{"compound": "triclinic HgZn5Se6 (mercury zinc selenide)", "space_group": "P1, triclinic", "system": "neutral selenium vacancy (V(Se)) (site 3 of 6), vs. pure elements, 24 atoms/cell", "method": "r2SCAN+D3(BJ)-ATM", "formation energy [eV]": 1.8}
{"compound": "monoclinic NbW3S3Se5", "space_group": "Cm, monoclinic", "system": "neutral selenium vacancy (V(Se)) (site 5 of 5), vs. pure elements, 24 atoms/cell", "method": "HSE06+D3(BJ)", "remark": "doubtful: it includes the strain energy of another functional's geometry", "formation energy [eV]": 3.2}
{"compound": "trigonal platinum dibismuthide", "space_group": "P-3m1, trigonal", "system": "neutral platinum vacancy (V(Pt)), Bi-rich limit, 27-atom supercell", "method": "r²SCAN", "formation energy [eV]": 0.6}
{"compound": "monoclinic Ga3Al2N4P", "space_group": "Cm, monoclinic", "system": "neutral phosphorus on the gallium site (P(Ga)) (site 3 of 3), vs. pure elements, 30 atoms/cell", "method": "r2SCAN+D4", "remark": "doubtful: it includes the strain energy of another functional's geometry", "formation energy [eV]": 2.8}
{"compound": "tetragonal Ca-Pd-Au compound Ca8PdAu5", "space_group": "I-4, tetragonal", "system": "neutral gold vacancy (V(Au)) (site 1 of 2), vs. pure elements, 28 atoms/cell", "method": "r2SCAN+rVV10", "remark": "doubtful: it includes the strain energy of another functional's geometry", "formation energy [eV]": 1.7}
{"compound": "monoclinic Na6CdGe2 (sodium cadmium germanide)", "space_group": "C2/m, monoclinic", "system": "neutral sodium on the cadmium site (Na(Cd)), vs. pure elements, 36 atoms/cell", "method": "r2SCAN+SOC", "formation energy [eV]": 0.9}
{"compound": "orthorhombic Ti2Rh5Si (titanium rhodium silicide)", "space_group": "Pbam, orthorhombic", "system": "neutral rhodium on the silicon site (Rh(Si)), vs. pure elements, 32 atoms/cell", "method": "optB88-vdW", "remark": "doubtful: it includes the strain energy of another functional's geometry", "formation energy [eV]": 2.7}
{"compound": "hexagonal Hf4C3Ge", "space_group": "P63/mmc, hexagonal", "system": "neutral carbon vacancy (V(C)) (site 1 of 2), vs. pure elements, 48 atoms/cell", "method": "MACE-MPA-0 (machine-learned potential)", "formation energy [eV]": 1.9}
{"compound": "YAuIn", "space_group": "P31m", "system": "neutral Y-on-In antisite, 27-atom cell, from the pure elements", "method": "HSE", "remark": "doubtful: it includes the strain energy of another functional's geometry", "formation energy [eV]": 0.6}
{"compound": "tetragonal Zr-Ti-Pd compound ZrTiPd14", "space_group": "P4/mmm, tetragonal", "system": "neutral palladium vacancy (V(Pd)) (site 2 of 5), vs. pure elements, 32 atoms/cell", "method": "r2SCAN-L", "remark": "doubtful: it includes the strain energy of another functional's geometry", "formation energy [eV]": 1.0}
{"compound": "cubic Ni6BSn2", "space_group": "Fm-3m, cubic", "system": "neutral boron on the nickel site (B(Ni)), vs. pure elements, 36 atoms/cell", "method": "r²SCAN", "formation energy [eV]": 1.2}
{"compound": "tetragonal In2Ga2AlAs5 (indium gallium aluminum arsenide)", "space_group": "I-4m2, tetragonal", "system": "neutral arsenic vacancy (V(As)) (next to 2 Ga and 2 In), vs. pure elements, 30 atoms/cell", "method": "PET-OMat-S (machine-learned potential)", "formation energy [eV]": 2.3}
{"compound": "monoclinic Cd2HgSe2Te", "space_group": "Cm, monoclinic", "system": "neutral tellurium vacancy (V(Te)), vs. pure elements, 36 atoms/cell", "method": "r²SCAN", "formation energy [eV]": 1.9}
{"compound": "tetragonal Sr2Ir4SnSb3 (strontium iridium tin antimonide)", "space_group": "P-4m2, tetragonal", "system": "neutral antimony vacancy (V(Sb)) (4-fold site), vs. pure elements, 30 atoms/cell", "method": "MACE-MPA-0 (machine-learned potential)", "formation energy [eV]": 2.4}
{"compound": "orthorhombic Ba4GeP", "space_group": "Fddd, orthorhombic", "system": "neutral germanium vacancy (V(Ge)), vs. pure elements, 24 atoms/cell", "method": "vdW-DF2", "remark": "doubtful: it includes the strain energy of another functional's geometry", "formation energy [eV]": 2.4}
{"compound": "triclinic Pb3Cd3S5Se", "space_group": "P1, triclinic", "system": "neutral sulfur on the lead site (S(Pb)) (site 2 of 3), vs. pure elements, 24 atoms/cell", "method": "GGA-PBEsol", "formation energy [eV]": 1.8}
{"compound": "monoclinic In3Al3As4Sb2", "space_group": "Cm, monoclinic", "system": "neutral antimony self-interstitial (Sb(i)), vs. pure elements, 36 atoms/cell", "method": "rev-vdW-DF2", "remark": "doubtful", "formation energy [eV]": 2.8}
{"compound": "hexagonal Sr2NiCuSb2 (strontium nickel copper antimonide)", "space_group": "P-6m2, hexagonal", "system": "neutral nickel vacancy (V(Ni)), vs. pure elements, 24 atoms/cell", "method": "PET-OMat-S (machine-learned potential)", "formation energy [eV]": 0.1}
{"compound": "NaLaTi2O6", "space_group": "Pmn21", "system": "neutral Li interstitial, 40-atom cell, from the pure elements", "method": "BEEF-vdW", "remark": "doubtful: it includes the strain energy of another functional's geometry", "formation energy [eV]": 0.0}
{"compound": "Pb7S4Se3", "space_group": "C2/m", "system": "neutral S vacancy (site 2 of 2), 42-atom cell, from the pure elements", "method": "r2SCAN+rVV10", "formation energy [eV]": 2.6}
{"compound": "tetragonal Sc-Hf-Zr-Ti compound Sc2HfZr4Ti", "space_group": "P4/mmm, tetragonal", "system": "neutral titanium on the scandium site (Ti(Sc)) (next to 4 Ti and 8 Zr), vs. pure elements, 32 atoms/cell", "method": "HSE", "remark": "doubtful: it includes the strain energy of another functional's geometry", "formation energy [eV]": 0.0}
{"compound": "rhombohedral Sn3Te4 (tin telluride)", "space_group": "R-3m, rhombohedral", "system": "neutral neon in an interstitial position (Ne(i)), Sn-rich limit, 28-atom supercell", "method": "rVV10", "formation energy [eV]": 0.6}
{"compound": "orthorhombic ZnGaSnSb3 (zinc gallium tin antimonide)", "space_group": "Imm2, orthorhombic", "system": "neutral tin on the gallium site (Sn(Ga)), vs. pure elements, 30 atoms/cell", "method": "SevenNet-l3i5 (machine-learned potential)", "formation energy [eV]": 0.3}
{"compound": "tetragonal yttrium oxychloride", "space_group": "P4/nmm, tetragonal", "system": "neutral chlorine vacancy (V(Cl)), vs. pure elements, 24 atoms/cell", "method": "PET-OMat-S (machine-learned potential)", "formation energy [eV]": 3.9}
{"compound": "hexagonal CaZnSi (calcium zinc silicide)", "space_group": "P63/mmc, hexagonal", "system": "neutral zinc vacancy (V(Zn)), vs. pure elements, 24 atoms/cell", "method": "DFT-LDA", "formation energy [eV]": 1.4}
{"compound": "Ti5Co6Cu", "space_group": "C2/m", "system": "neutral Ti vacancy (site 1 of 3), 24-atom cell, from the pure elements", "method": "GGA-PBEsol", "formation energy [eV]": 2.6}
{"compound": "trigonal Sr3VSi2O8", "space_group": "P-3m1, trigonal", "system": "neutral strontium vacancy (Vac(Sr)) (6-fold site), vs. pure elements, 42 atoms/cell", "method": "r²SCAN", "formation energy [eV]": 4.3}
{"compound": "triclinic Si2GeSn", "space_group": "P1, triclinic", "system": "neutral germanium on the silicon site (Ge(Si)) (next to 3 Ge and 1 Sn), vs. pure elements, 32 atoms/cell", "method": "GGA-PBEsol", "formation energy [eV]": -0.1}
{"compound": "monoclinic Sc2GaAlN4 (scandium gallium aluminum nitride)", "space_group": "Pm, monoclinic", "system": "neutral aluminum self-interstitial (Al(i)), vs. pure elements, 32 atoms/cell", "method": "HSE", "remark": "doubtful: it includes the strain energy of another functional's geometry", "formation energy [eV]": 4.0}
{"compound": "Nb4GaS8", "space_group": "F-43m", "system": "neutral O interstitial, 26-atom cell, from the pure elements", "method": "DFT-LDA", "remark": "doubtful: it includes the strain energy of another functional's geometry", "formation energy [eV]": -0.9}
{"compound": "BaTiNiP2", "space_group": "I-4m2", "system": "neutral Ti-on-Ni antisite, 25-atom cell, from the pure elements", "method": "DFT-LDA", "remark": "doubtful: it includes the strain energy of another functional's geometry", "formation energy [eV]": 0.2}
{"compound": "tetragonal Ta-Ru-Al compound Ta3Ru2Al", "space_group": "P4/mmm, tetragonal", "system": "neutral tantalum vacancy (V(Ta)) (next to 4 Al, 4 Ru and 4 Ta), vs. pure elements, 24 atoms/cell", "method": "SOGGA", "remark": "doubtful: it includes the strain energy of another functional's geometry", "formation energy [eV]": 2.5}